Crystal; Space group; System; Theory; Remark; Surface energy per unit area [J m-2]; experiment
rock-salt ScN; Fm-3m, #225; (110) face, 6.4 Å film; CHGNet 0.3.0 (machine-learned potential); -; 1.5; -
Si2CGe; Pmn21; (100) surface, 8.4 Å film; GGA-PBE; -; 0.6; -
hexagonal Gd2O3; P-3m1; (0001) surface, 5.8 Å film; PET-OMat-S (machine-learned potential); -; 0.7; -
TaWN2; Imm2, #44; (100) face, 5.8 Å film; optB88-vdW; doubtful: it includes the strain energy of another functional's geometry; 2.7; -
wurtzite GaN; P63mc; (10-10) surface, 8.3 Å film; GGA-PBE; doubtful: it includes the strain energy of another functional's geometry; 1.7; -
t-ZrO2; -; (100) face, 7.2 Å film; GGA-PBEsol; -; 1.1; ZrO2 (tetragonal, P42/nmc): mean surface energy = 0.9 J/m² (powder, nanostructure, surface enthalpy, nanocrystalline, area from XRD crystallite size, oxide melt solution calorimetry)
Zr2NC; R-3m, #166; (11-20) face, 8.2 Å film; PW91; -; 3.0; -
NaLiSe; F-43m, #216; (110) face, 13.8 Å film; GGA-PBE; doubtful: the cells may differ in a second way, such as a distortion that only some of them made, so their differences needn't come from the stated change; 0.3; -
Nb2WMo; Cmm2, #35; (010) face, 6.9 Å film; GGA-PBEsol; doubtful: it includes the strain energy of another functional's geometry; 3.1; -
TiTaRu2; P4/mmm, #123; (110) face, 4.3 Å film; DFT-LDA; doubtful: it includes the strain energy of another functional's geometry; 2.6; -
AlBN2; Cm, #8; (010) face, 6.8 Å film; GGA-PBEsol; -; 1.6; -
CdO; Fm-3m, #225; (001) face, 7.2 Å film; GGA-PBEsol; doubtful: it includes the strain energy of another functional's geometry; 0.7; CdO (Fm-3m): mean surface energy = 0.5 J/m² (rough surface enthalpy from heat of dissolution of powder, heat of solution calorimetry)
Cu3Au-type MnPt3; -; (111) face, 9.1 Å film; GGA-PBE; -; 1.6; -
PtNiGe2; P21/m, #11; (010) face, 3.6 Å film; PBE+rVV10L; doubtful: it includes the strain energy of another functional's geometry; 1.1; -
bcc Mo; -; (001) face, 7.9 Å film; PW91; doubtful: it includes the strain energy of another functional's geometry; 3.3; Mo (Im-3m): mean surface energy = 2.6 J/m²
RuZnB4; Pmm2; (110) surface, 9.8 Å film; GGA-PBEsol; doubtful: it includes the strain energy of another functional's geometry; 1.3; -
TiVC2; R-3m, #166; (10-10) face, 4.3 Å film; DFT-LDA; doubtful: it includes the strain energy of another functional's geometry; 4.5; -
4H-Ag; -; (0001) face, 16.3 Å film; PW91; -; 0.9; Ag (Fm-3m): mean surface energy = 1.14 J/m² (crystal-vapor)
Y3AlN4; R-3m, #166; (11-20) face, 5.0 Å film; GGA-PBE; doubtful: it includes the strain energy of another functional's geometry; 2.2; -
ZrTiSi4; F222, #22; (110) face, 4.3 Å film; PET-OMAD-S (machine-learned potential); -; 2.0; -
wurtzite AlP; -; (11-20) face, 9.7 Å film; GGA-PBEsol; -; 0.9; -
FeB-type TiSi; -; (100) face, 13.1 Å film; GGA-PBE; -; 2.3; -
HfZrO4; Pc, #7; (010) face, 15.2 Å film; GGA-PBEsol; doubtful: it includes the strain energy of another functional's geometry; 1.9; -
In2AlAsSb2; P3m1, #156; (11-20) face, 6.6 Å film; PET-MAD-S 1.6 (machine-learned potential); -; 0.5; -
Au6Ag; C2/m, #12; (001) face, 6.4 Å film; PET-OMAD-S (machine-learned potential); -; 1.2; -
Ba2SrPt3Sb3; R32, #155; (10-10) face, 6.8 Å film; optB88-vdW; doubtful: it includes the strain energy of another functional's geometry; 0.9; -
HfTiSi4; Amm2; (010) surface, 3.6 Å film; RPBE; doubtful: it includes the strain energy of another functional's geometry; 1.9; -
fluorite-type CoSi2; Fm-3m; (111) surface, 18.4 Å film; PET-OMat-S (machine-learned potential); -; 1.3; -
MgYTl; P-62m, #189; (10-10) face, 6.5 Å film; MACE-MPA-0 (machine-learned potential); -; 1.0; -
CaPbF4; P21/m, #11; (010) face, 7.5 Å film; GGA-PBEsol; -; 0.4; -
InAu2Bi; P-6m2, #187; (11-20) face, 4.4 Å film; r²SCAN; doubtful: it includes the strain energy of another functional's geometry; 0.6; -
Ta2O5; Cmmm, #65; (010) face, 12.9 Å film; MACE-MPA-0 (machine-learned potential); -; 0.7; -